Calculated properties

| compound | case | functional | result |
|---|---|---|---|
| TS3 (aq.) of Si-Ge bond hydrolysis in cluster SiH(OH)₂-GeH₃ modelling SiGe, water attack assisted by NH₃ | 3 further explicit waters, etchant at 1 mol/L, associative path; at this point: H transfer | ωB97M-V/SMD//B3LYP-D4 | intrinsic atomic orbital (IAO) charge on the Si center 1.65 e; IAO partial charge of the leaving germanium atom -0.09 e |
| the third intermediate in the aqueous cleavage of the Si-Si bond of SiH3-SiH3 (a cluster model of silicon) by F⁻ | 6 further explicit waters, etchant at 1 mol/L, associative path; at this point: with the bond broken and a new group on the center | ωB97M-V/SMD//B3LYP-D4 | intrinsic atomic orbital (IAO) charge on the Si center 1.06 e; IAO partial charge of the leaving silicon atom -0.28 e |
| third intermediate in the aqueous cleavage of the Si-Si bond of SiF3-Si(SiH3)(GeH3)2 (a cluster model of SiGe) by F⁻ | 3 further explicit waters, etchant at 1 mol/L, associative path; at this point: with the bond broken and a new group on the center | ωB97M-V/SMD//B3LYP-D4 | intrinsic atomic orbital (IAO) charge on the Si center 2.06 e; IAO partial charge of the leaving silicon atom -0.40 e; Wiberg bond index of the newly formed Si–O bond 0.67 |
| second reaction intermediate of aqueous-phase cleavage of SiF₃-SiH₂OH, a silicon cluster model, at the Si-Si bond by the F⁻ anion | 3 further explicit waters, etchant at 1 mol/L, associative path; at this point: with the bond broken and a new group on the center | ωB97M-V/SMD//B3LYP-D4 | intrinsic atomic orbital (IAO) charge on the Si center 2.05 e; IAO partial charge of the leaving silicon atom 0.14 e; Wiberg bond index of the newly formed Si–O bond 0.70 |